DFT results

We ran optB88-vdW//rev-vdW-DF2 on the reaction NH2NH* → NHNH* + H* on Ru(0001) precovered with 9.8 F per nm² (1.02 nm² cell) (remark: the same calculation in rev-vdW-DF2 missed its lab check on clean surfaces' barriers) and found that its activation barrier relative to the adsorbed reactant is 2.06 eV, its reverse E_a relative to isolated adsorbed products is 1.03 eV and its change in apparent activation energy relative to the clean surface, both measured from the gas phase is 0.17 eV.
We ran optB88-vdW//rev-vdW-DF2 on *CHCCHCC → *CCCHCC + *H on the Al/Rh-terminated RhAl(110) facet (remark: the same calculation in rev-vdW-DF2 missed its lab check) and found that its activation barrier relative to the adsorbed reactant is 1.01 eV.
When the reaction CH2NH2* → CHNH2* + H* on Si/Ti-terminated C54-TiSi2(131) (axes a < b < c) is calculated with optB88-vdW//rev-vdW-DF2 (remark: the same calculation in rev-vdW-DF2 missed its lab check), the activation barrier relative to the adsorbed reactant is 0.93 eV.
We ran r2SCAN+rVV10//rev-vdW-DF2 on the surface reaction CCHCH₂CHCCCH₂CO_ads → CH₂CCCHCH₂CHC_ads + CO_ads over Ir(111) (remark: the same calculation in rev-vdW-DF2 missed its lab check) and found that its activation barrier relative to the adsorbed reactant is 0.86 eV.
When the reaction Al(hfac)Cl* → Al(hfac)* + Cl* on Al-terminated θ-CuAl2(001) (hfac: hexafluoroacetylacetonate) is calculated with optB88-vdW//rev-vdW-DF2 (remark: the same calculation in rev-vdW-DF2 missed its lab check), the activation barrier relative to the adsorbed reactant is 0.78 eV.
When CH₂NH₂(a) → CH₂NH(a) + H(a) on the Si-terminated (111) face of NiSi₂ is calculated with RPBE//rev-vdW-DF2, the activation barrier relative to the adsorbed reactant is 1.20 eV.
We ran rev-vdW-DF2 on MoO₂(NH₃)Br₂* → MoO₂(NH₃)Br* + Br* on the Mo/N-terminated β-Mo₂N(001) surface (remark: this method missed its lab check; further bonds break past the saddle) and found that its activation barrier relative to the adsorbed reactant is 0.48 eV.
We ran optB88-vdW//rev-vdW-DF2 on the reaction CHCHC* → CCHC* + H* on Rh(111) precovered with 4.0 CH3C per nm² (1.01 nm² cell) (remark: the same calculation in rev-vdW-DF2 missed its lab check on clean surfaces' barriers) and found that its activation barrier relative to the adsorbed reactant is 0.76 eV, its reverse E_a relative to isolated adsorbed products is 0.61 eV and its change in apparent activation energy relative to the clean surface, both measured from the gas phase is 0.12 eV.